Computed values

Calculations on tetragonal Bi2 Cu2 O2 S1 Se1 (P4mm) with vdW-DF2 (remark: without LO-TO splitting) yield a maximum zone-center phonon frequency (no LO-TO splitting) of 385 cm⁻¹.
With r2SCAN meta-GGA, we obtain for rhombohedral Ca1 O6 S1 Zn2 (R3̄) (remark: without LO-TO splitting) a maximum zone-center phonon frequency (no LO-TO splitting) of 733 cm⁻¹.
With DFT (PBEsol), we obtain for hexagonal Au1 Sb1 Sr1 (P6̄m2) (uniaxial strain ε = -0.8% along [112̄0]) (remark: without LO-TO splitting) a maximum zone-center phonon frequency (no LO-TO splitting) of 161 cm⁻¹.
Calculations on cubic Cu1 P1 Ru1 (F4̄3m) (in the unit cell of RuPdP) with r2SCAN meta-GGA (remark: without LO-TO splitting) yield a maximum zone-center phonon frequency (no LO-TO splitting) of 313 cm⁻¹.
With DFT (PBEsol), we obtain for Na2InYI6 (R3) (on the lattice of Na2InBiI6) (remark: without LO-TO splitting) a maximum zone-center phonon frequency (no LO-TO splitting) of 161 cm⁻¹.
Calculations on tetragonal sodium aluminate (I4̄2d) (in the unit cell of NaGaO₂) with HISS (remark: without LO-TO splitting) yield a maximum zone-center phonon frequency (no LO-TO splitting) of 812 cm⁻¹.
Calculations on tetragonal Fe1 Ti5 (P4/mmm) with r2SCAN meta-GGA (remark: without LO-TO splitting) yield a maximum zone-center phonon frequency (no LO-TO splitting) of 319 cm⁻¹.
Calculations on tetragonal Be1 Hg2 Se5 Zn2 (I4̄m2) (uniaxial strain ε = +1.2% along [100]) with HSE06 hybrid DFT (remark: without LO-TO splitting) yield a maximum zone-center phonon frequency (no LO-TO splitting) of 474 cm⁻¹.